DFT results

## clean Cu(100) surface, band of the rock of CH3 bonded to Si (the higher in wavenumber of 2 such; 3 modes per cell) at the reacting site after the step SiMe3(NMe2) → SiMe3* + NMe2*, 1.0 nm² supercell
r2SCAN+rVV10 results
remark: not checked against measurements; the product may have lower forms
IR band intensity per simulation cell (electric field along the surface normal): 52 km/mol

## bare GaN(10-10), ordered monolayer of the phosphonic acid C4H11O3P (R-PO(OH)2 → RPO3H* + H*, R = butyl, H* on a surface anion), 4.06 molecules per nm², 2 per cell
rev-vdW-DF2 results
remark: this kind of calculation missed its lab check; protons moved, so the layer isn't quite the equation's product
ML thickness (top atom of uncoated substrate to top atom of film, leaving out H): 7.3 angstrom

## fluorinated (-111) facet of m-HfO2 carrying 18.3 F per nm², one impact of a neutral 5 eV O atom, perpendicular incidence, path 1.14 Å from F lying 1.0 Å above the top and 1.30 Å from Hf lying 0.5 Å below the top, slab temperature 0 K
r2SCAN results
remark: not checked against measurements; one trajectory, not a mean
lasting energy change of the relaxed slab holding the O and whatever left it, at rest, relative to the untouched slab and the free projectile: -1.24 eV

## Si3H8* → SiH3SiH2SiH2* + H* on the Si-terminated tetragonal MoSi2(112) surface with 4.0 N(CH3)2/nm² preadsorbed, 1.24 nm² surface supercell
r2SCAN+rVV10//rev-vdW-DF2 results
remark: the same calculation in rev-vdW-DF2 missed its lab check on clean surfaces' barriers
activation barrier relative to the adsorbed reactant: 0.83 eV
reverse activation barrier from the separately adsorbed products: 1.33 eV
saddle-point energy with respect to the gaseous reactant: 0.35 eV

## the reaction Ru(dmbd)(CO)3* → Ru(CH3C(CH)C(CH2)CH3)(CO)3* + H* on Ru(10-15) precovered with 1.2 dmbd per nm², 1.69 nm² cell, dmbd: 2,3-dimethylbutadiene
r2SCAN+rVV10//rev-vdW-DF2 results
remark: the same calculation in rev-vdW-DF2 missed its lab check on clean surfaces' barriers; an adsorbed state may be short-lived
activation barrier relative to the adsorbed reactant: 0.43 eV

## clean β-Ga2O3(010) surface, etch step SOCl2(g) → Cl (on 2 Ga) + SOCl (on 1 Ga and 1 O) (SOCl2 breaking its S-Cl bond), 1.37 nm² supercell
RPBE//r2SCAN+rVV10 results
remark: not checked against measurements; the surface is metastable, as it has a lower form
reactant adsorption energy (negative if bound): -0.10 eV
E_rxn (product minus isolated reactants): -1.44 eV

## Nb_Rh at the Σ5 (310)[001] STGB of CsCl-type RhAl, solute concentration at the boundary of 1 atom/0.84 nm²
PBEsol results
remark: not checked against measurements
E_seg at the most stable segregation site, relative to a substitutional site in bulk RhAl (negative if bound): -1.73 eV

## Ga7AlAs8 in F-43m, No. 216, iron atom occupying a gallium lattice site (FeGa), ordered alloy, 24g Wyckoff site, 4-fold As coordination, average bond length 2.46 Å
r2SCAN with HSE06 band edges results
remark: spin-orbit coupling matters here, and is left out; less sure for a partly filled d or f shell; this method missed its lab check
transition level ε(0/1-) measured from the VBM: 0.74 eV
transition level ε(0/1-) measured down from the CBM: 0.75 eV